uncovered Ir(111) surface, reaction Ti(NMe2)3* → Ti(NMe2)2* + NMe2* (further dissociation; following Ti(NMe2)4 → Ti(NMe2)3* + NMe2*; the grafted Ti is bonded to three Ir of the surface), surface cell area 1.02 nm² by transition-state theory on RPBE//r²SCAN+rVV10 (remark: not checked against measurements) → decadic logarithm of the kinetic constant for passing over the barrier, k in s⁻¹, at 100 °C 2.4, decadic logarithm of the kinetic constant for passing over the barrier, k in s⁻¹, at 200 °C 4.6, decadic logarithm of the kinetic constant for passing over the barrier, k in s⁻¹, at 300 °C 6.1, decadic logarithm of the kinetic constant for passing over the barrier, k in s⁻¹, at 400 °C 7.1
amorphous Ga-Zn oxide (Ga:Zn = 1:5), Zn atom (bonded to 4 O; 2.63 Å from the defect) at interstitial H (charge -1; as a hydroxyl; nearest metals Ga at 2.4 Å, Zn at 2.5 Å, Zn at 2.5 Å, Zn at 2.6 Å and Zn at 3.0 Å) by LAK on r²SCAN geometries (remark: such values missed their lab check; a learned potential made the glass; it may ionize in a larger cell; metals trap two of the electrons, and in HSE06 such forms are almost never as stable as charge +1; includes a lasting rearrangement of the glass) → ⁶⁷Zn quadrupole coupling C_Q (eQV_zz/h) 10.4 MHz
reaction ScCp2Cl* + H* → ScCpCl* + CpH* on Sc/Si-terminated ScSi(010) (axes c < a < b) by rev-vdW-DF2 (remark: the saddle is only one stage's, and another may be higher; DFT didn't follow the whole path) → TS Sc···C distance (bond cleavage) 2.48 Å, length of the forming C-H bond in the transition state 1.44 Å, ν‡ (magnitude of the imaginary frequency, fixed slab) 815 1/cm, transition-state net Bader charge of the adsorbate -1.13 e, ZPE correction to Ea,fwd -0.04 eV
gaseous TaF(OH)⁺, triplet, cation of: fluoro(hydroxo)tantalum by ωB97X-D3(BJ) → vibrational wavenumber in the harmonic approximation (mode 1 out of 6, lowest first) 134 1/cm, vibrational wavenumber in the harmonic approximation (mode 2 out of 6, lowest first) 480 1/cm, vibrational wavenumber in the harmonic approximation (mode 3 out of 6, lowest first) 522 1/cm, vibrational wavenumber in the harmonic approximation (mode 4 out of 6, lowest first) 744 1/cm, vibrational wavenumber in the harmonic approximation (mode 5 out of 6, lowest first) 851 1/cm, vibrational wavenumber in the harmonic approximation (mode 6 out of 6, lowest first) 3852 1/cm
gaseous Mo(OH)2Cl4 by ωB97X-D3(BJ) → net dipole moment 1.26 D
the reaction Ru(tmm)(CO)* → Ru(CO)* + tmm* on Ru(10-15), tmm: trimethylenemethane by harmonic transition-state theory on rev-vdW-DF2 (remark: this method missed its lab check on barriers) → log10 k_fwd (s⁻¹) at 200 °C 6.2, log10 k_fwd (s⁻¹) at 300 °C 7.5, log10 k_fwd (s⁻¹) at 400 °C 8.4, log10 kb (s⁻¹ per site, unit coverages) at 300 °C 7.1
junction between (0001)-oriented hcp Ti and (111)-oriented fcc Cu, lower crystal first, 3:4 ratio of surface cells, max. strain 0.3%, 30° between close-packed directions of adjacent crystals by PBEsol + Landauer transport (remark: the same calculation in r2SCAN missed its lab check; an idealized interface; may not be converged) → specific resistance 4.22 fΩ m², average electron reflection coefficient, incident from the bottom Ti 74.4 %, mean reflection coefficient for electrons arriving from the top Cu layer 83.2 %, Landauer conductance per unit area 0.1869 ×10¹⁵ S/m²
the gas-phase silylation NbF5 + SiH4 → Nb(SiH3)F4 + HF by ωB97X-D3(BJ) → entropy of activation at 298 K and 1 bar (singlet pathway, from separated reactants) -139.2 J/(mol K), ΔE_ZPE (singlet TS minus separated reactants) 0.8 kJ/mol
an O vacancy near the interface of amorphous HfO2 on amorphous InGa3Zn2O8, 1.4 Å into the amorphous InGa3Zn2O8 from interface 1, total charge +1, reaction: H in the O vacancy → the vacancy + H on a nearby anion by DFT-r2SCAN (remark: one path at one site in one model; only H's modes are counted; not checked against measurements) → ΔE_ZPE‡ (forward, H) -0.080 eV, zero-point energy contribution to the forward reaction barrier for deuterium -0.056 eV, ZPVE correction to the reverse reaction barrier with H -0.182 eV, zero-point contribution to the barrier of the back reaction with deuterium -0.129 eV, zero-point energy correction to the reaction energy, with hydrogen 0.103 eV, zero-point vibrational energy (ZPVE) correction to the energy of reaction, deuterium case 0.073 eV
AlB2 in P6/mmm, single-crystalline, (11-20) top surface, in-plane current with I ⟂ [0001], specularity parameter p = 0 at all surfaces by r²SCAN + a Boltzmann size-effect model (remark: not checked against measurements; its bulk resistivity comes from a calculation that missed its lab check) → square-wire resistivity at 295 K and 5 nm linewidth 26.7 μΩ cm, square-wire resistivity at 295 K and 10 nm linewidth 15.6 μΩ cm, square-wire resistivity at 295 K and 20 nm linewidth 9.84 μΩ cm
I2 adsorbed on the Si-terminated (10-11) surface of hexagonal MoSi2 by optB88-vdW//rev-vdW-DF2 (remark: the same calculation in rev-vdW-DF2 missed its lab check; some starts fell apart, so it may be short-lived) → Ead (negative = bound) -1.00 eV, E_form using HI gas and H2 gas as references -1.04 eV
SnF3(AsH3) + F channel of gas-phase SnF4(AsH3) dissociation by B2GP-PLYP-D3(BJ)//ωB97X-D3(BJ) (remark: not checked against measurements) → energy required to break the bond at T = 0 K 4.62 eV
H-covered Si(110), reaction BCl3(g) + H* → BCl2* + HCl(g) (exchange with a surface group; the two bonds swap partners) at a surface Si atom, surface cell area 1.25 nm² by transition-state theory on ωB97M-V//r²SCAN+rVV10 with a CCSD(T) cluster correction (remark: not checked against measurements) → log10 r (r in s⁻¹ per free site), from the gas phase at 1 Torr and 400 °C -12.2, log10 r (r in s⁻¹ per free site), from the gas phase at 1 Torr and 600 °C -8.8, log10 r (r in s⁻¹ per free site), from the gas phase at 1 Torr and 800 °C -6.7, log10 r (r in s⁻¹ per free site), from the gas phase at 1 Torr and 1000 °C -5.1, log k (base 10, s⁻¹) referenced to the adsorbed state, T = 400 °C -3.9, log k (base 10, s⁻¹) referenced to the adsorbed state, T = 600 °C -0.1
AlN (wurtzite), In content 25% of all cation sites, In in alternate (0001) layers only, single-domain configuration, supercell of Al36In12N48, σij = 0 for all components by r²SCAN+rVV10 (remark: this method missed its lab check) → piezoelectric charge coefficient (d33) 4.6 pm/V, piezoelectric charge coefficient (d31) -2.2 pm/V, piezoelectric charge coefficient (d15) -4.3 pm/V, clamped-film piezoelectric coefficient d33,f along c 3.30 pm/V
reaction Si(CH3)2(N(CH3)2)* → N(CH3)2* + Si(CH3)2* on Mo(110) by RPBE//rev-vdW-DF2 (remark: not checked against measurements) → reaction energy with each species adsorbed separately -0.13 eV
amorphous In2O3, O atom (bonded to 3 In; 1.71 Å from the defect) at interstitial H (charge +1; as a hydroxyl; nearest metals In at 2.6 Å, In at 2.7 Å, In at 2.8 Å, In at 2.9 Å and In at 3.1 Å) by HSE06 on r²SCAN geometries (remark: such values missed their lab check; a learned potential made the glass) → ¹⁷O NMR quadrupolar coupling parameter C_Q 3.18 MHz
elementary step HfCl4* → HfCl3* + Cl* on the Si-terminated (210) surface of HfSi (cell with b < c < a) by harmonic transition-state theory on RPBE//rev-vdW-DF2 → log10 k_fwd (s⁻¹) at 200 °C 8.0, log10 k_fwd (s⁻¹) at 300 °C 8.8, log10 k_fwd (s⁻¹) at 400 °C 9.4, log10 kb (s⁻¹ per site, unit coverages) at 300 °C 5.9, log10 γ at 300 °C, γ = reaction probability per gas-surface collision -0.2
GaN(0001) with every outermost Ga atom capped, 75% by OH and 25% by H2O, reaction SiMe3(NMe2) → SiC5H15N(H)* (in which the surface's O-H bond parts, with what it took from the surface in brackets; SiMe3(NMe2) = (dimethylamino)trimethylsilane), 1.05 nm² slab cell, gas phase at 10 Pa by transition-state theory on HSE06-D3(BJ)//r²SCAN+rVV10 (remark: r2SCAN+rVV10 missed its lab check on sticking probabilities; no saddle was found; the polar slab has an unscreened field; the slab has a lower form) → log10 of forward reaction events per site per second at 250 °C, disregarding the reverse reaction 4.3
HfO2 in P42/nmc, Ni_i center by DFT-r2SCAN (remark: a lower state may be missing) → on-site magnetic moment of Ni in the +2 charge state, integrated over the PAW sphere 1.51 μ_B, on-site magnetic moment of Ni in the +1 charge state, integrated over the PAW sphere 0.87 μ_B
3C-SiC, Ti_i center by DFT-r2SCAN (remark: this charge state isn't settled) → nearest-neighbour Ti–C distance, charge state +2 1.93 Å, nearest-neighbour Ti–C distance, charge state +1 1.91 Å, nearest-neighbour Ti–C distance, charge state 0 1.91 Å
amorphous In-Ga-Zn-O (In:Ga:Zn = 4:2:3), In atom (bonded to 5 O; 2.49 Å from the defect) at an O vacancy (charge 0; the missing O was bonded to 2 In and 2 Ga; nearest metals Ga at 1.5 Å, Ga at 1.9 Å, In at 2.4 Å, In at 2.5 Å and Zn at 3.5 Å) by DFT-r2SCAN (remark: not checked against measurements; a learned potential made the glass; it may ionize in a larger cell; with the core hole its sign may differ) → In 1s binding energy shift in the initial-state approximation, relative to the In mean in the pristine film 0.16 eV, In 1s binding energy shift in the initial-state approximation, relative to the same atom without the defect 0.09 eV
H2O adsorbed on bare monoclinic ZrO2(001), coverage 0.93 per nm², reacted: split into OH (on Zr) and H (on O), 1 O-H bond opened by ωB97M-V//r²SCAN+rVV10 (remark: the surface is metastable, as it has a lower form; other products may be lower) → reactive adsorption energy from the gas (negative if exothermic) -2.58 eV
(101) surface of α-cristobalite SiO2 with 4.9 Q³ silanols per nm², reaction O-ZrCl3* + H → O-ZrCl2* + HCl (ligand's removal by a hydrogen atom; following O-H* + ZrCl4 → O-ZrCl3* + HCl; the grafted Zr is bonded to one O and one OH of the surface), 1.63 nm² surface cell by rev-vdW-DF2//r²SCAN+rVV10 (remark: not checked against measurements) → activation energy from the adsorbed state 0.07 eV, energy of the activated complex with the isolated reactants taken as zero 0.03 eV, reverse barrier from the adsorbed products 0.23 eV, effective barrier with desorption included (largest climb from any state to a later one along the reaction path) 0.55 eV
LuCd2 in P6/mmm by r²SCAN+SOC (remark: not checked against measurements; the phonons aren't converged; the lattice has imaginary phonons at 295 K in one or more functionals) → a-axis ρ₀λ figure of merit in the constant-mean-free-path approximation 13.1 ×10⁻¹⁶ Ω m², resistivity–mean free path product for transport along c, constant-λ approximation 7.68 ×10⁻¹⁶ Ω m², ρλ averaged over directions at constant λ 10.6 ×10⁻¹⁶ Ω m²
elementary step CHCCH* + * → CHC* + CH* on W(110) by harmonic transition-state theory on rev-vdW-DF2 (remark: this method missed its lab check on barriers) → log10 k_fwd (s⁻¹) at 200 °C 9.4, log10 k_fwd (s⁻¹) at 300 °C 10.0, log10 k_fwd (s⁻¹) at 400 °C 10.5, log10 kb (s⁻¹ per site, unit coverages) at 300 °C -0.5
glassy InGaZnO4, O atom (bonded to 1 In, 1 Ga and 2 Zn; 3.85 Å from the defect) at interstitial H (charge -1; as a hydroxyl; nearest metals Zn at 2.4 Å, Zn at 2.5 Å, Ga at 2.5 Å, Ga at 2.5 Å and In at 2.8 Å) by DFT-r2SCAN (remark: such values missed their lab check; a learned potential made the glass; metals trap two of the electrons, and in HSE06 such forms are almost never as stable as charge +1) → ¹⁷O NMR quadrupolar coupling parameter C_Q -2.89 MHz, asymmetry ηQ of the quadrupole coupling tensor 0.23
Ge, As_Ge center, charge state +1, free-carrier scattering neglected, defect concentration 1 × 10²⁰ cm⁻³ by r²SCAN + T-matrix and Boltzmann transport (remark: this method missed its lab check on dopants that give free carriers) → ⟨τph-def⁻¹⟩ at 0.5 THz 0.00064 ns⁻¹, ⟨τph-def⁻¹⟩ at 1 THz 0.014 ns⁻¹, ⟨τph-def⁻¹⟩ at 1.5 THz 0.12 ns⁻¹, ⟨τph-def⁻¹⟩ at 2 THz 1.7 ns⁻¹, ⟨τph-def⁻¹⟩ at 3 THz 2.8 ns⁻¹, ⟨τph-def⁻¹⟩ at 4 THz 1.0 ns⁻¹
gas-phase dissociative electron attachment e⁻ + ZnCpEt → ZnEt⁻ + Cp by ωB97M-V//ωB97X-D3(BJ) (remark: not checked against measurements) → thermochemical onset at 0 K 2.28 eV
single gas-phase pair of neutral H and Cr atoms, lowest-energy electronic solution found, vs. two non-interacting atoms by scalar-relativistic LDA (remark: not checked against measurements) → interatomic potential energy U(r) at r = 0.05 Å 4865.1 eV, interatomic potential energy U(r) at r = 0.07 Å 3093.1 eV, interatomic potential energy U(r) at r = 0.1 Å 1839.7 eV, interatomic potential energy U(r) at r = 0.125 Å 1302.5 eV, interatomic potential energy U(r) at r = 0.15 Å 971.2 eV, interatomic potential energy U(r) at r = 0.2 Å 593.1 eV
Te-substituted rutile TiO2 (4 Te_Ti per 8-f.u. cell), one quasi-random supercell, fully relaxed lattice, P1 symmetry, parent rutile axes a ≤ b by DFT-PBEsol (remark: not checked against measurements; functionals give different forms of the rutile cell; undoped rutile TiO2 comes out much too soft; includes local shifts around the defects) → polar displacement parallel to a averaged over titanium sites 0.141 Å, mean polar off-centring of titanium along the b axis 0.142 Å, c component of the average Ti polar displacement 0.161 Å
gaseous Zr(NH2)2, name: diamidozirconium by ωB97M-V//ωB97X-D3(BJ) (remark: a ground state's spin is unsure; spin-contaminated) → energy of the relaxed anion relative to the anion at the neutral geometry -0.09 eV
an isolated pair of neutral C and Lu atoms, lowest electronic state found, relative to the separate atoms by scalar-relativistic CCSD(T) (remark: not checked against measurements) → interatomic potential energy U(r) at r = 1.4 Å 3.293 eV, interatomic potential energy U(r) at r = 1.5 Å 0.783 eV, interatomic potential energy U(r) at r = 1.6 Å -0.828 eV